Computed values

1. freestanding (010)-oriented monoclinic HfO2 (P21/c) thin film with a thickness of 6 cation layers, p(1×2) cell, clean slab: one-shot HSE06 on r²SCAN+rVV10 orbitals and geometries (remark: not checked against measurements; the k-mesh can miss a band edge) depth of the bulk conduction band minimum below the mean vacuum level of the two faces 3.25 eV
2. freestanding (100)-oriented monoclinic Hf0.5Zr0.5O2 (P21/c) thin film with a thickness of 6 cation layers, alternating planes of hafnium and zirconium, uptake of 2 H2O per 27 Å² cell on each face: HSE06 on r²SCAN+rVV10 geometries (remark: not checked against measurements; sensitive to the arrangement of H; the k-mesh can miss a band edge) depth of the bulk conduction band minimum below the mean vacuum level of the two faces 2.15 eV
3. isolated slab with 4 metal-atom layers built from bulk ferroelectric Pca21 ZrO2 in the (011) orientation, polar axis along c, 3 H2O adsorbed on each surface and 1 H⁺ transferred from the positive to the negative surface per 38 Å² cell: HSE06 on r²SCAN+rVV10 geometries (remark: not checked against measurements; some molecules are loosely bound and turn easily; sensitive to the arrangement of H; the k-mesh can miss a band edge) electron affinity χ of the positively poled surface, referenced to the bulk conduction band minimum 2.08 eV, bulk-referenced electron affinity (negative polarization face) 1.98 eV